Computed values

As measured, ZnAg2SiS4 (monoclinic, Pc) has a density of 4.366 g/cm³ (calculated from X-ray cell). According to HSE06, orthorhombic ZnAg2SiS4 [Fmm2] has a lattice constant c of 12.02 Å, a density of 4.321 g/cm³, a mean distance to the nearest neighbour of 2.273 Å and a mean distance from Zn to its 4 nearest neighbours of 2.380 Å. According to BEEF-vdW, a neutral interstitial O atom in cubic WCr3 [Fm-3m] (supercell of 32 atoms, under tungsten-rich conditions) (remark: doubtful: it includes the strain energy of another functional's geometry) has a formation energy of -0.06 eV. According to PBEsol, tetragonal Fe6Co3Pt2Ni [P4mm] has a lattice constant a of 2.686 Å and a lattice constant c of 19.58 Å. At the HISS level, a neutral Ni vacancy (next to 4 Al, 4 Cu and 4 Ni) in Ni3CuAl2 [Cmmm] (36-atom cell) shows a density of states within about 0.4 eV of the Fermi level of 0.273 states/eV per atom. At the PBEsol level, tetragonal Rb2RuCl5Br(100) [I4mm] (d_slab = 10.6 Å) shows a net magnetic moment of 0.22 μB/atom. According to PBEsol+DMFT, the (110) surface of Pd2NiAu [P4/mmm] (5.9 Å film) has a largest lasting moment of a d shell in the paramagnet of 0.900 μB and a largest instantaneous moment of a d shell of 1.060 μB. According to r2SCAN, monoclinic Co4CuAgSn8 [C2/m] has a density of 8.475 g/cm³, a mean distance to the nearest neighbour of 2.586 Å, a lattice constant a of 18.02 Å, a lattice constant b of 4.138 Å, a lattice constant c of 7.192 Å and a β of the conventional cell of 97.63 °. At the PBEsol level, a neutral vacant Al site in tetragonal MgHfAl2 [P4/mmm] (32-site supercell) shows a density of states within about 0.4 eV of the Fermi level of 0.348 states/eV per atom. At the rVV10 level, a neutral vacant Pt site (site 2 of 4) in trigonal HfPt4Se9Te [P3m1] (45-site supercell) shows a density of states within about 0.4 eV of the Fermi level of 0.343 states/eV per atom. At the PBEsol level, indium monoantimonide-IV [Cmcm] shows a lattice constant a of 6.032 Å, a lattice constant b of 6.145 Å and a lattice constant c of 17.64 Å. At the PBEsol level, tetragonal Fe2Pt(001) [I41/amd] (d_slab = 22.6 Å) shows a net magnetic moment of 1.95 μB/atom. According to PET-OMat-S (machine-learned potential), the (001) surface of MnAu2Ag6 [C2/m] (12.1 Å film) has a surface energy of 0.78 J/m2. According to r2SCAN+D3(BJ), a neutral O vacancy (site 1 of 3) in Sr2CuP2O8 [C2/m] (26-atom cell, from the pure elements) (remark: not the ground state; doubtful: it includes the strain energy of another functional's geometry) has a formation energy of 4.93 eV. At the PET-OMat-S (machine-learned potential) level, tetragonal Sc3RhAu2 [P4/mmm] (remark: without LO-TO splitting) shows a highest zone-center phonon frequency of 268 cm-1. According to PBEsol, Hf5ZrVN7 [R3m] (remark: not the ground state; doubtful) has a lattice constant a of 3.161 Å and a lattice constant c of 53.64 Å. At the HSE12 level, cubic AlPt27Pd4 [Pm-3m] shows a density of states within about 0.4 eV of the Fermi level of 0.911 states/eV per atom. According to PBEsol, tetragonal Cs2SnBr4I2 [I4/mmm] has an elastic constant C33 of 14.53 GPa, an elastic constant C44 of 7.57 GPa, a Poisson's ratio (Hill average) of 0.281, a longitudinal speed of sound in a polycrystal of 1.987 km/s, a transverse speed of sound in a polycrystal of 1.096 km/s and an elastic Debye temperature of 108.3 K. At the PBEsol level, hexagonal Gd2Tl(11-20) [P63/mmc] (d_slab = 5.4 Å) shows a net magnetic moment of 5.03 μB/atom. According to r2SCAN+rVV10, a neutral Tc interstitial in KTcCl3 [Cc] (40-atom cell, from the pure elements) (remark: doubtful: it includes the strain energy of another functional's geometry) has a formation energy of 3.06 eV. At the PBEsol level, a Be atom occupying a Sn lattice site (site 1 of 2) in orthorhombic iron distannide [Fmmm] (substituted fraction x = 1/24) shows a substitution energy of 1.13 eV. According to r2SCAN, S substituting for As (next to 2 Al and 2 Ga) in Ga3AlAs4 [P-4m2] (1 in 16) (remark: doubtful) has a substitution energy of 0.42 eV. According to r2SCAN, monoclinic strontium orthovanadate(100) [C2] (d_slab = 13.1 Å) (remark: doubtful: it includes the strain energy of another functional's geometry) has a surface energy of 0.78 J/m2. According to PBEsol, monoclinic MgCd2Se3 [C2/m] has a volume of 21.7 Å³/atom. According to PBEsol, B2 RhGa(110) [Pm-3m] (d_slab = 8.5 Å) has a density of states within about 0.2 eV of the Fermi level of 0.437 states/eV per atom.